DFT results

HSE06 gives a lithium interstitial defect next to calcium at the gallium position in GaN a (1+/0) charge transition level above the VBM of 0.28 eV and a (1+/0) charge transition level below the CBM of 2.92 eV.

r2SCAN predicts that the (010) surface of La3Pd5Si (Imma) (ending in 2 Pd over La) has an E_vac − EF of 3.82 eV.

r2SCAN predicts that a neutral O vacancy in K6CuSi2O8 (P-1) (site 2i at 0.25 0.73 0.99, O-rich) has an E_f (unrelaxed) of 5.18 eV and a change in total magnetic moment of 0.0 μ_B.

r2SCAN predicts that a disordered solid solution of AlNbxTa1−xO4 (x = 0.75) (C2/m) has an average volume per atom of 11.8 Å^3/atom.

r2SCAN with HSE06 band edges gives carbon at the oxygen position in Sn2O(SO4) (P-421c) (8e site, x = 0.17, y = 0.19, z = 0.65, in the growth limit that most favours the defect) a defect formation energy at the valence band maximum (q = +4) of 2.13 eV, a defect formation energy at the valence band maximum (q = +3) of 3.41 eV, a defect formation energy at the valence band maximum (q = +1) of 4.16 eV, a defect formation energy at the valence band maximum (q = 0) of 5.65 eV, a defect formation energy at the valence band maximum (q = -1) of 7.09 eV and a defect formation energy at the valence band maximum (q = -2) of 9.36 eV.

r2SCAN gives LaScSi (101) (I4/mmm) (Sc-terminated, with La beneath and, on the other side, La-terminated, with Si beneath) a mean surface excess energy per unit area of 1.28 J/m2 and an average isotropic surface stress (positive = tensile) of 1.3 N/m.

HSE06 predicts that a disordered solid solution of As2Te2.222Se0.778 (C2/m) has a conduction band edge near k = (0.03, 0, 0.31) relative to the VBM of 0.83 eV, a conduction band edge near k = (0.62, 0, −0.49) relative to the VBM of 0.83 eV, a conduction band edge near k = (0.26, 0, −0.47) relative to the VBM of 0.90 eV and an Ec(k) − E_VBM at zone-boundary k = (1, 0, 0) of 0.94 eV.

r2SCAN gives the (101) surface of YRhIr (Imma) (ending in half a plane of Y over Rh2Ir) an E_vac − EF of 2.98 eV.